Computed values

Formula & Space group & System & Functional & Remark & Result \\
\hline
an isolated pair of neutral Ar and Hg atoms & - & lowest electronic state found, relative to the separate atoms & scalar-relativistic r2SCAN & not checked against measurements & interatomic potential at 2.2 Å 2.343 eV; interatomic potential at 2.4 Å 1.238 eV; interatomic potential at 2.6 Å 0.642 eV; interatomic potential at 2.8 Å 0.321 eV; interatomic potential at 3 Å 0.150 eV; interatomic potential at 3.25 Å 0.047 eV \\
N2H4 adsorbed on Si0.5Ge0.5(100)-(2×1), with one H on each dimer atom & - & coverage 0.82 per nm², intact & r2SCAN+rVV10 & one random arrangement of the alloy & total Bader charge summed over the adsorbate atoms, net of nuclear charge 0.00 e; ΔE$_{vac}$ on adsorption -0.18 eV \\
gaseous SiCl2(NCMe) & - & name: (acetonitrile)dichlorosilicon & binary-encounter-Bethe (BEB) theory on Hartree-Fock orbitals with an ωB97M-V threshold & not checked against measurements & total ionisation cross section σ$_{ion}$ for 10 eV electrons 0.500 Å²; total ionisation cross section σ$_{ion}$ for 12 eV electrons 1.17 Å²; total ionisation cross section σ$_{ion}$ for 15 eV electrons 3.12 Å²; total ionisation cross section σ$_{ion}$ for 20 eV electrons 6.62 Å²; total ionisation cross section σ$_{ion}$ for 30 eV electrons 11.5 Å²; total ionisation cross section σ$_{ion}$ for 50 eV electrons 15.3 Å² \\
bare Si(100), with buckled dimers (p(2×2)) & - & N atom (in C2H6N; bonded to 2 C, and to Si of the surface) of reacted Sn(NMe2)4 (split into C6H18N3Sn (on Si) and C2H6N (on Si)), coverage 0.85 per nm² & r2SCAN on r2SCAN+rVV10 geometries & other products may be lower & Q$_{Bader}$ of N (ground state) -1.57 e; final-state Bader charge of N, including the core-hole charge -1.35 e; Bader electrons gained by the adsorbate upon core-hole creation (overestimates the charge transfer) 0.22 \\
gaseous Cu(OtBu)⁺ & - & doublet, cation of: (tert-butoxo)copper & ωB97X-D3(BJ) & - & ZPE correction 3.377 eV \\
gaseous bis(tert-butylimido)bis(dimethylamido)molybdenum (Mo(NtBu)2(NMe2)2) & - & N atom (bonded to 2 C and Mo; one of 2 alike), isolated molecule & r2SCAN on r2SCAN+rVV10 geometries & - & Q$_{Bader}$ of N (ground state) -1.23 e; final-state Bader charge of N, including the core-hole charge -1.17 e \\
O vacancy with added Cl near the amorphous HfO$_2$/amorphous InGaZn$_4$O$_7$ interface & - & 0.2 Å into the amorphous HfO2 from interface 1 & DFT-HSE06 & one site in one model; includes a wider rearrangement of the stack; not checked against measurements & E$_b$(Cl) at constant q = +1 (vs. free Cl atom, E$_b$ > 0 means bound) 4.19 eV \\
gaseous 1-isopropylcyclopentadiene (iPrCpH) & - & C atom (bonded to H and 2 C; C-C 1.35 to 1.46 Å; the higher in binding energy of 2 such), isolated molecule & r2SCAN on r2SCAN+rVV10 geometries & - & Q$_{Bader}$ of C (ground state) -0.05 e; final-state Bader charge of C, including the core-hole charge -1.20 e \\
gas-phase dissociative ionization e⁻ + MeCHO → CH2CHO⁺ (rearranged) + H + 2 e⁻ & - & parent molecule: acetaldehyde & CCSD(T)//ωB97X-D3(BJ) & - & 0 K thermochemical limit for the reaction 13.13 eV \\
gas-phase ion-pair formation e⁻ + MoMeF2 → MoMeF⁺ + F⁻ + e⁻ & - & - & B2GP-PLYP-D3(BJ)//ωB97X-D3(BJ) & not checked against measurements & 0 K thermochemical limit for the reaction 10.10 eV \\
a free-standing (001) film of 6 cation layers cut from monoclinic (P21/c) ZrO2 & - & with 1 NH3 taken up on each face per 27 Å² cell & r2SCAN+rVV10 & not checked against measurements & average nearest-neighbour bond length in cation plane 1 counted inwards from the surface (mean of upper and lower faces) 2.138 Å; average nearest-neighbour bond length in cation plane 2 counted inwards from the surface (mean of upper and lower faces) 2.140 Å; average nearest-neighbour bond length in cation plane 3 counted inwards from the surface (mean of upper and lower faces) 2.143 Å \\
AbC AcB-stacked antiparallel bilayer SnS$_2$ & - & at -4% biaxial strain, sites lettered from the bottom, anions in capitals & rev-vdW-DF2 & not checked against measurements & energy of the valence band top measured from the vacuum level above -6.535 eV; CBM energy referenced to the top-surface vacuum level -5.339 eV \\
single Mo adatom on monolayer MoS2 under 1.5% of biaxial tension & - & - & r2SCAN+rVV10 & the adatom is metastable, as it's lower once it enters or rearranges the surface & shortest adatom–S bond length at the global-minimum site 2.27 Å; h$_{ad}$ at the global-minimum site (zero at the clean surface's outermost atom) 1.24 Å; Bader charge q in the most favorable site 0.92 e; absolute Hirshfeld spin moment of the adatom at its most stable site 2.91 Bohr magnetons \\
amorphous In-Zn oxide (In:Zn = 5:1) & - & In atom (bonded to 6 O and 1 H; to 6 O without the defect; 2.02 Å from the defect) at interstitial H (charge -1; as H on metal; nearest metals In at 1.9 Å, In at 2.0 Å, In at 2.2 Å, In at 3.2 Å and Zn at 3.3 Å) & LAK on r2SCAN geometries & such values missed their lab check, which had only other elements; a learned potential made the glass; usually not the lowest form at this charge & C_Q(¹¹⁵In) -91 MHz \\
CH$_3$C(CH$_2$)N(ads) on NiSi$_2$(111) with Si termination & - & - & rev-vdW-DF2 & - & q$_{Bader}$(ads) -1.29 e; work function shift on adsorption at 1 adsorbate per 1.15 nm² -0.74 eV; highest harmonic vibrational frequency of the adsorbate 3044 cm⁻¹ \\
Ir & Fm-3m & interstitial O at the 1/2⟨110⟩ edge dislocation, Burgers vector 1/2⟨110⟩, line along ⟨112⟩, glide plane (111), one defect per 9.4 Å of line & r2SCAN on PBEsol geometries & this method missed its lab check in other metals & binding energy to the dislocation (positive = attractive) 2.19 eV \\
beta-Si$_3$N$_4$ & - & La$_{Si}$ & r2SCAN with HSE06 band edges & less sure for a partly filled d or f shell; the host's gap may be too narrow; this method missed its lab check & acceptor level (−/0) above E$_v$ 1.99 eV; acceptor level (−/0) below E$_c$ 3.78 eV \\
decomposition of adsorbed AlH(CH$_2$CHCH$_2$) to adsorbed AlH and adsorbed CH$_2$CHCH$_2$ on Al/Rh-terminated RhAl(110) & - & - & r2SCAN+rVV10//rev-vdW-DF2 & this method puts whole depositions too far uphill & Δ$_r$E for separately adsorbed species -0.03 eV \\
the reaction 1/2 [RuF5]2(g) + 5/2 N2H4(g) → Ru(s) + 5/2 NHNH(g) + 5 HF(g) & - & - & ωB97M-V with measured sublimation enthalpies & this method missed its lab check & change in enthalpy on reaction, ΔH, at 298 K -1.89 eV \\
dissociative electron attachment to gas-phase InH(OH)$_2$ forming OH⁻ and InH(OH) & - & - & r2SCAN-D4//ωB97X-D3(BJ) & not checked against measurements & 0 K thermochemical limit for the reaction 1.97 eV \\
underdense amorphous InGaZnO$_4$ of density 5.24 g/cm³ & - & In atom (bonded to 5 O; 3.73 Å from the defect) at an O vacancy (charge 0; the missing O was bonded to 2 In and 1 Ga; nearest metals In at 1.7 Å, In at 1.8 Å, Ga at 2.2 Å, Ga at 2.9 Å and In at 3.4 Å) & DFT-r2SCAN & such values missed their lab check, which had only other elements; a learned potential made the glass & C_Q(¹¹⁵In) -224 MHz; asymmetry η$_Q$ of the quadrupole coupling tensor 0.69 \\
dipolar dissociation (DD) channel e⁻ + OsOF → O⁻ + [OsF]⁺ + e⁻ (gas phase) & - & - & CCSD(T)//ωB97X-D3(BJ) & not checked against measurements; some of this molecule's thresholds have a large triples correction & 0 K thermochemical limit for the reaction 13.57 eV \\
an adlayer of CN on Si-terminated tetragonal MoSi2(112) & - & 1.24 nm² cell & RPBE//rev-vdW-DF2 & not checked against measurements & mean energy of formation per adspecies at a surface density of 0.8 nm⁻², relative to CH$_4$(g), NH$_3$(g) and H$_2$(g) 2.51 eV; mean energy of formation per adspecies at a surface density of 3.2 nm⁻², relative to CH$_4$(g), NH$_3$(g) and H$_2$(g) 2.76 eV; mean energy of formation per adspecies at a surface density of 4.8 nm⁻², relative to CH$_4$(g), NH$_3$(g) and H$_2$(g) 2.86 eV \\
the aqueous cleavage of the Ge-O bond of Ge(OH)3-OGe(OH)3 (a cluster model of GeO2) by H2O2 (keeping its O-O bond) & - & 3 further explicit waters, etchant at 1 mol/L, associative path & r2SCAN-D4/SMD//B3LYP-D4 & this method missed its lab check & activation free energy at 25 °C (largest rise from the reactants or any earlier minimum) 34.8 kJ/mol; common logarithm of the transition-state theory (TST) rate per bond per second in 1 molar etchant at 25 °C 6.7 \\